Computed values

With LDA (VWN), we obtain for tetragonal ScNbRuIn (P4mm) (+1.6% uniaxial strain parallel to [100]) a density of states within about 0.2 eV of the Fermi level of 0.826 states/eV per atom and a mean Fermi velocity of 2.322 10⁵ m/s.
With PBEsol, we obtain for tetragonal Nb$_3$B$_2$ (P4/mbm) ((001)-plane biaxial strain: +1.2%) a density of states within about 0.2 eV of the Fermi level of 0.265 states/eV per atom, an energy relative to the unstrained cell of 5.463 meV/atom and a mean in-plane stress, positive in tension of 6.456 GPa.